Simulation summary

r2SCAN predicts that Ti5ZnBi3 (space group P6_3/mcm) has an enthalpy of formation of -0.25 eV/atom.
r2SCAN+rVV10 predicts that C14H16N2O2S4 (space group P2_1/c) has an enthalpy of formation of -0.11 eV/atom.
r2SCAN predicts that SrCu3Ge (space group P4/nmm) has an enthalpy of formation of -0.20 eV/atom.
r2SCAN gives BiWO4F (space group C2/m) an enthalpy of formation of -2.13 eV/atom.
r2SCAN gives BaCaN4 (space group C2) an enthalpy of formation of -0.62 eV/atom.
r2SCAN gives La2AuGa3 (space group Pmm2) an enthalpy of formation of -0.81 eV/atom.
r2SCAN+rVV10 gives FrEuPS4 (space group P2_1/m) an enthalpy of formation of -1.37 eV/atom.
r2SCAN predicts that Zr4Mn7Ge6 (space group Im-3m) has an enthalpy of formation of -0.46 eV/atom.
r2SCAN+rVV10 predicts that CsNa2Au3Sb2 (space group R-3m) has an enthalpy of formation of -0.45 eV/atom.
r2SCAN gives ScCuBeP2 (space group P3m1) an enthalpy of formation of -0.85 eV/atom.
r2SCAN+rVV10 gives Ca6YTe8 (space group Fm-3m) an enthalpy of formation of -1.76 eV/atom.
r2SCAN gives Y3BS6 (space group Cmc2_1) an enthalpy of formation of -1.88 eV/atom.
Experimentally, AuSn (nickel arsenide structure, P63/mmc) has a formation enthalpy of -31 kJ/mol. r2SCAN predicts that AuSn (space group I4/mmm) has an enthalpy of formation of -0.04 eV/atom.
r2SCAN+rVV10 predicts that Tl2Ce2MnSe6 (space group C2/m) has an enthalpy of formation of -1.26 eV/atom.
r2SCAN gives Mn4GaC2 (space group Cmcm) an enthalpy of formation of -0.08 eV/atom.
r2SCAN predicts that Sc3Si2 (space group P4/mbm) has an enthalpy of formation of -0.77 eV/atom.
r2SCAN gives TmYO2(CN2) (space group P3m1) an enthalpy of formation of -2.44 eV/atom.
r2SCAN predicts that SrRh2GeSi (space group I4mm) has an enthalpy of formation of -0.92 eV/atom.
r2SCAN gives RhCu5Zn6 (space group Cmmm) an enthalpy of formation of -0.17 eV/atom.
r2SCAN gives MgNiZn3 (space group P1) an enthalpy of formation of -0.16 eV/atom.
r2SCAN predicts that Mg2Zr2Rh3 (space group R-3m) has an enthalpy of formation of -0.69 eV/atom.
r2SCAN predicts that YFeRuGe2 (space group I-4m2) has an enthalpy of formation of -0.56 eV/atom.
r2SCAN+rVV10 predicts that CsAgHgS2 (space group Cmme) has an enthalpy of formation of -0.62 eV/atom.
r2SCAN predicts that Ba5Sb2O10 (space group Cmc21) has an enthalpy of formation of -2.53 eV/atom.
r2SCAN gives Tl2Rh2SnS6 (space group P-31m) an enthalpy of formation of -0.60 eV/atom.
r2SCAN gives CaRuAl11 (space group C2/m) an enthalpy of formation of -0.25 eV/atom.
r2SCAN+rVV10 predicts that BiIn4Te3 (space group I4/mmm) has an enthalpy of formation of -0.31 eV/atom.
r2SCAN predicts that PbCu(HF2)F4 (space group P-1) has an enthalpy of formation of -1.93 eV/atom.
r2SCAN+U+rVV10 predicts that TlHgMnCl5 (space group C2/c) has an enthalpy of formation of -1.15 eV/atom.
r2SCAN+rVV10 gives SrAgPb2Cl8 (space group P2/m) an enthalpy of formation of -1.52 eV/atom.
r2SCAN+rVV10 predicts that Rb3NpCl7 (space group Cm) has an enthalpy of formation of -2.27 eV/atom.
r2SCAN gives Fe6Si5 (space group C2/m) an enthalpy of formation of -0.19 eV/atom.